α-quartz SiO2(0001) with 9.7 geminal silanols per nm², band of the bend of OH bonded to Si (mixed with the antisymmetric Si-O stretch of OH bonded to Si; motion of the slab's own bonds; the lower in wavenumber of 2 such; 5 modes per cell), 1.4 nm² cell by r2SCAN+rVV10 -> contrib. of named motion to band 73 %